Calculated properties

DFT (PBEsol) run on Ru2AgCu3 [Amm2] (remark: without LO-TO splitting) finished: ω_max(Γ) = 237 cm-1
DFT (r2SCAN) run on orthorhombic AlPd2Pt [No. 69] finished: N(E) within ~0.4 eV of EF = 0.551 states/eV per atom